Simulation summary

When MoTi3HfN5 in R3m is calculated with SevenNet-l3i5 (machine-learned potential), the softest optical mode frequency at q = 0 (negative if unstable) is -131.0 1/cm.